Computed values

Crystal  Space group  Case  Functional  Remark  Electron band mass [m_0]  expt.
ordered Ba0.5Sr0.5TiO3  Fm-3m  under +4.5% shear between [110] and [001]  DFT-PBE  -  0.59  -
geikielite (MgTiO3)  R-3  -3% [11-20] uniaxial strain  DFT-PBE  doubtful: the k-points may have missed a band edge, or a crossing of bands  3.25  -
AgCu2Cl3  I-4m2  -  DFT-PBEsol  doubtful: the gap is so narrow that the bands may be inverted  0.16  -
ordered YSc0.5In0.5N2  R3m  under +0.75% shear between [1-100] and [0001]  DFT-PBEsol  doubtful  0.36  -
θ-Al2O3  C2/m  (001)-plane biaxial strain: -4.5%  DFT-PBEsol  -  0.40  -
P2S5  Fdd2  -  BLYP  -  0.64  -
CuMnO2  P-1  at a pressure of 5 GPa  DFT-PBEsol  doubtful: the gap is so narrow that the bands may be inverted  0.78  -
ordered Hg0.2Cd0.4Zn0.4S  R3m  -  DFT-PBE  -  0.10  -
K6TaNbSe16  C2  -  DFT-PBE  -  1.08  -
Hf2Zr2SnS10  P-3m1  -  r2SCAN+rVV10  -  0.64  -
CsKHCl  P4mm  -1.2% [001] uniaxial strain  DFT-r2SCAN  -  0.88  -
Cs2SnCl6  Fm-3m  at a pressure of 1 GPa  RPBE  -  0.53  -
Na3InF6  Fm-3m  -  AM05  -  0.57  -
ordered WSe1.5Te0.5  -  nanosheet, isotropic in-plane strain of +1.6%  DFT (LDA)  -  0.28  -
ordered Hf0.25Ti0.75O2  C2/m  -  DFT-PBE  doubtful  0.97  -
GeTiO3  Pm-3m  -  DFT-PBE  -  0.29  -
GaInO3  R-3c  -  DFT-PBEsol  -  0.17  -
GeSi5N8  I-4  +2% biaxial strain in the (110) plane  DFT-PBE  -  0.57  -
ordered WS0.5Se1.5  -  nanosheet, in-plane uniaxial ε = +1.6%, ⊥ shortest lattice translation, other dimensions kept constant  DFT-r2SCAN  -  0.31  -
wurtzite Si0.5Ge0.5  P6_3mc  -  DFT-r2SCAN  doubtful  0.28  -
ordered Ta0.5Nb0.5SbO5  Pm  (100)-plane biaxial strain: +0.75%  DFT-PBEsol  -  0.52  -
LaYAl2O6  R32  +1.2% [11-20] uniaxial strain  DFT-r2SCAN  doubtful: the cells may differ in a second way, such as a distortion that only some of them made, so their differences needn't come from the stated change  0.97  -
CsCuF2  R-3m  -  PBEsol+U  -  0.43  -
Mg6CdZnO8  Cmmm  -  revPBE+D3  -  0.30  -
TiSiO4  Pmc21  -  DFT-PBE  doubtful  2.20  -
SiO2  C2  -1% [010] uniaxial strain  PBE+D3(BJ)  -  0.58  SiO2 (amorphous): electron mass 0.5 m_e (film, tunnelling effective mass, thermally grown thin oxide, Fowler-Nordheim tunnelling)
ordered Mo0.75W0.25S2  Pmm2  (010)-plane biaxial strain: +1.6%  rev-vdW-DF2  doubtful  0.64  -
ordered Na0.5Li0.5NbO3  R3  (0001)-plane biaxial strain: -2%  DFT-PBEsol  -  1.27  -
Ba2SrTi3O9  Cmmm  at a pressure of 8 GPa  DFT-r2SCAN  -  0.60  -
GaHf2NbO8  I-4  -  DFT-PBEsol  -  1.50  -
SrSnO3  Pm-3m  at 20 GPa  GLLB-SC  -  0.30  -
InCu7O4  C2/m  -  DFT (LDA)  -  0.18  -